Simulation summary

amorphous SiO2 with 4.1 OH per nm², band of the symmetric C-H stretch of CH3 bonded to C (2 modes per cell) at the reacting site after the step O-H* + Hf(NEtMe)4 → O-Hf(NEtMe)3* + HNEtMe, 1.5 nm² cell / rev-vdW-DF2 (remark: one small patch, and a learned potential made the glass; the product may have lower forms) / mean length of the bonds involved in the stretch: 1.102 angstrom
β-Si3N4(10-10) surface terminated with 4.5 NH2 and 4.5 NH per nm², band of the symmetric N-H stretch of hydrogen-bonded NH2 bonded to Si (6 modes per cell), simulation cell of 1.3 nm² / DFT-PBEsol / mean length of the bonds involved in the stretch: 1.032 angstrom
fluorinated rutile TiO2(110), with 5.2 terminal F and 5.2 bridging F per nm², band of the Ti-F stretch of F bonded to Ti (mixed with the motion of the slab's own bonds; one mode per cell), simulation cell of 1.1 nm² / rev-vdW-DF2 (remark: one of several forms of this termination) / mean length of the bonds involved in the stretch: 1.765 angstrom
silicon (100)-(2×1) surface with one OH group and one hydrogen atom per dimer and the groups lined up on one side of the row, band of the N-C stretch of CH3 bonded to N (mixed with the C-C stretch of CH3 bonded to C; the lower in wavenumber of 2 such; 3 modes per cell) at the reacting site after the step O-H* + Hf(NEtMe)4 → O-Hf(NEtMe)3* + HNEtMe, simulation cell of 1.2 nm² / rev-vdW-DF2 (remark: the product may have lower forms) / mean length of the bonds involved in the stretch: 1.459 angstrom